Crystal & System & Functional & Remark & Quadrupole coupling C_Q of ⁶⁷Zn [MHz] \\
\hline
a-InGaZnO4 cooled at a rate of 3 × 10¹² K/s & Zn atom (bonded to 4 O; to 5 O without the defect; 3.54 Å from the defect) at interstitial H (charge -1; as a hydroxyl; nearest metals Ga at 2.4 Å, Zn at 2.6 Å, Ga at 2.6 Å, In at 2.7 Å and In at 2.9 Å) & HSE06 on r2SCAN geometries & such values missed their lab check; a learned potential made the glass; metals trap two of the electrons, and in HSE06 such forms are almost never as stable as charge +1; includes a lasting rearrangement of the glass & 18.6 \\